DFT results

DFT-r2SCAN gives Pt2Ga [Pmma] an interband ε$_{2}$ at 3 eV of 16 and an interband ε$_{2}$ at 5 eV of 8.1.
DFT-r2SCAN gives BaCaMg$_{2}$Sn$_{2}$ [No. 164] an interband ε$_{2}$ at 0.5 eV of 1.6, an interband ε$_{2}$ at 0.75 eV of 3.7, an interband ε$_{2}$ at 1 eV of 5.3, an interband ε$_{2}$ at 1.25 eV of 10, an interband ε$_{2}$ at 1.5 eV of 16 and an interband ε$_{2}$ at 2 eV of 21.
DFT-r2SCAN gives NaIrIn$_{5}$ [No. 123] an interband ε$_{2}$ at 3 eV of 12 and an interband ε$_{2}$ at 5 eV of 4.4.
DFT-r2SCAN predicts that Sc$_{2}$HfAs$_{3}$ [No. 139] has an interband ε$_{2}$ at 3 eV of 12 and an interband ε$_{2}$ at 5 eV of 11.
DFT-r2SCAN predicts that LaRh$_{2}$Al$_{9}$ [No. 141] has an interband ε$_{2}$ at 3 eV of 16 and an interband ε$_{2}$ at 5 eV of 9.5.
DFT-r2SCAN predicts that Sc$_{4}$TiRh$_{5}$ [No. 123] has an interband ε$_{2}$ at 3 eV of 9.7 and an interband ε$_{2}$ at 5 eV of 12.
DFT-r2SCAN gives Sc$_{3}$ZrTi$_{2}$N$_{6}$ [No. 12] an interband ε$_{2}$ at 3 eV of 3.1 and an interband ε$_{2}$ at 5 eV of 6.1.
DFT-r2SCAN gives Y$_{3}$Rh$_{2}$Ga [No. 123] an interband ε$_{2}$ at 0.5 eV of 55, an interband ε$_{2}$ at 0.75 eV of 48, an interband ε$_{2}$ at 1 eV of 42, an interband ε$_{2}$ at 1.25 eV of 27, an interband ε$_{2}$ at 1.5 eV of 19 and an interband ε$_{2}$ at 2 eV of 12.
DFT-r2SCAN gives SrPt$_{2}$Al$_{2}$ [No. 129] an interband ε$_{2}$ at 3 eV of 5.5 and an interband ε$_{2}$ at 5 eV of 4.7.
DFT-r2SCAN gives ZrAu$_{6}$Zn [No. 12] an interband ε$_{2}$ at 0.5 eV of 60, an interband ε$_{2}$ at 0.75 eV of 48, an interband ε$_{2}$ at 1 eV of 43, an interband ε$_{2}$ at 1.25 eV of 37, an interband ε$_{2}$ at 1.5 eV of 32 and an interband ε$_{2}$ at 2 eV of 22.
DFT-r2SCAN predicts that Ti$_{6}$Nb$_{2}$Al [No. 12] has an interband ε$_{2}$ at 3 eV of 17 and an interband ε$_{2}$ at 5 eV of 7.0.
DFT-r2SCAN predicts that LuCd$_{2}$ [No. 191] has an interband ε$_{2}$ at 0.5 eV of 18, an interband ε$_{2}$ at 0.75 eV of 11, an interband ε$_{2}$ at 1 eV of 16, an interband ε$_{2}$ at 1.25 eV of 22, an interband ε$_{2}$ at 1.5 eV of 20 and an interband ε$_{2}$ at 2 eV of 11.
DFT-r2SCAN predicts that Y$_{3}$BC$_{3}$ [No. 63] has an interband ε$_{2}$ at 3 eV of 6.7 and an interband ε$_{2}$ at 5 eV of 5.9.
DFT-r2SCAN gives ZrCuAl$_{2}$ [No. 166] an interband ε$_{2}$ at 0.5 eV of 42, an interband ε$_{2}$ at 0.75 eV of 35, an interband ε$_{2}$ at 1 eV of 33, an interband ε$_{2}$ at 1.25 eV of 32, an interband ε$_{2}$ at 1.5 eV of 29 and an interband ε$_{2}$ at 2 eV of 23.
DFT-r2SCAN gives Sc2MgAu4Sn [R-3m] an interband ε$_{2}$ at 3 eV of 12 and an interband ε$_{2}$ at 5 eV of 7.3.
DFT-r2SCAN gives Ti2VAuC [P4/mmm] an interband ε$_{2}$ at 0.5 eV of 21, an interband ε$_{2}$ at 0.75 eV of 27, an interband ε$_{2}$ at 1 eV of 23, an interband ε$_{2}$ at 1.25 eV of 24, an interband ε$_{2}$ at 1.5 eV of 25 and an interband ε$_{2}$ at 2 eV of 23.
DFT-r2SCAN gives CuZn$_{2}$Ga$_{8}$ [No. 12] an interband ε$_{2}$ at 0.5 eV of 146, an interband ε$_{2}$ at 0.75 eV of 99, an interband ε$_{2}$ at 1 eV of 78, an interband ε$_{2}$ at 1.25 eV of 62, an interband ε$_{2}$ at 1.5 eV of 49 and an interband ε$_{2}$ at 2 eV of 31.
DFT-r2SCAN predicts that Sc$_{4}$Rh$_{2}$PdIn [No. 166] has an interband ε$_{2}$ at 0.5 eV of 78, an interband ε$_{2}$ at 0.75 eV of 43, an interband ε$_{2}$ at 1 eV of 21, an interband ε$_{2}$ at 1.25 eV of 11, an interband ε$_{2}$ at 1.5 eV of 8.1 and an interband ε$_{2}$ at 2 eV of 6.5.
DFT-r2SCAN predicts that CaNiRuB$_{2}$ [No. 119] has an interband ε$_{2}$ at 3 eV of 9.3 and an interband ε$_{2}$ at 5 eV of 5.7.
DFT-r2SCAN gives Sr$_{2}$PdSi$_{3}$ [No. 69] an interband ε$_{2}$ at 3 eV of 10 and an interband ε$_{2}$ at 5 eV of 5.7.
DFT-r2SCAN predicts that BaCu13 [Fm-3c] has an interband ε$_{2}$ at 0.5 eV of 104, an interband ε$_{2}$ at 0.75 eV of 49, an interband ε$_{2}$ at 1 eV of 31, an interband ε$_{2}$ at 1.25 eV of 16, an interband ε$_{2}$ at 1.5 eV of 12 and an interband ε$_{2}$ at 2 eV of 13.
DFT-r2SCAN predicts that Lu2CTe [P63/mmc] has an interband ε$_{2}$ at 0.5 eV of 4.2, an interband ε$_{2}$ at 0.75 eV of 0.71, an interband ε$_{2}$ at 1 eV of 4.2, an interband ε$_{2}$ at 1.25 eV of 6.9, an interband ε$_{2}$ at 1.5 eV of 7.2 and an interband ε$_{2}$ at 2 eV of 8.0.
DFT-r2SCAN gives CaCo$_{2}$As$_{2}$ [No. 139] an interband ε$_{2}$ at 0.5 eV of 26, an interband ε$_{2}$ at 0.75 eV of 19, an interband ε$_{2}$ at 1 eV of 18, an interband ε$_{2}$ at 1.25 eV of 19, an interband ε$_{2}$ at 1.5 eV of 16 and an interband ε$_{2}$ at 2 eV of 15.
DFT-r2SCAN gives WNiRh$_{2}$ [No. 59] an interband ε$_{2}$ at 0.5 eV of 72, an interband ε$_{2}$ at 0.75 eV of 57, an interband ε$_{2}$ at 1 eV of 53, an interband ε$_{2}$ at 1.25 eV of 42, an interband ε$_{2}$ at 1.5 eV of 35 and an interband ε$_{2}$ at 2 eV of 38.
DFT-r2SCAN predicts that Au$_{4}$GaAl [No. 14] has an interband ε$_{2}$ at 0.5 eV of 72, an interband ε$_{2}$ at 0.75 eV of 39, an interband ε$_{2}$ at 1 eV of 27, an interband ε$_{2}$ at 1.25 eV of 31, an interband ε$_{2}$ at 1.5 eV of 30 and an interband ε$_{2}$ at 2 eV of 19.
DFT-r2SCAN predicts that Sc$_{3}$OsZn$_{2}$ [No. 65] has an interband ε$_{2}$ at 0.5 eV of 79, an interband ε$_{2}$ at 0.75 eV of 30, an interband ε$_{2}$ at 1 eV of 16, an interband ε$_{2}$ at 1.25 eV of 8.3, an interband ε$_{2}$ at 1.5 eV of 9.2 and an interband ε$_{2}$ at 2 eV of 18.
DFT-r2SCAN predicts that SrPt$_{2}$Al$_{3}$ [No. 12] has an interband ε$_{2}$ at 3 eV of 6.0 and an interband ε$_{2}$ at 5 eV of 5.7.
DFT-r2SCAN predicts that MnFe$_{3}$Rh$_{4}$ [No. 123] has an interband ε$_{2}$ at 3 eV of 20 and an interband ε$_{2}$ at 5 eV of 7.2.
DFT-r2SCAN predicts that La$_{2}$AuGaAl$_{6}$ [No. 99] has an interband ε$_{2}$ at 3 eV of 20 and an interband ε$_{2}$ at 5 eV of 7.2.
DFT-r2SCAN predicts that TaNiB2 [Pnma] has an interband ε$_{2}$ at 0.5 eV of 58, an interband ε$_{2}$ at 0.75 eV of 58, an interband ε$_{2}$ at 1 eV of 37, an interband ε$_{2}$ at 1.25 eV of 31, an interband ε$_{2}$ at 1.5 eV of 24 and an interband ε$_{2}$ at 2 eV of 21.
DFT-r2SCAN predicts that Nb$_{6}$PtAu [No. 200] has an interband ε$_{2}$ at 0.5 eV of 121, an interband ε$_{2}$ at 0.75 eV of 83, an interband ε$_{2}$ at 1 eV of 67, an interband ε$_{2}$ at 1.25 eV of 49, an interband ε$_{2}$ at 1.5 eV of 45 and an interband ε$_{2}$ at 2 eV of 31.
DFT-r2SCAN predicts that TiAuGa [No. 194] has an interband ε$_{2}$ at 3 eV of 15 and an interband ε$_{2}$ at 5 eV of 10.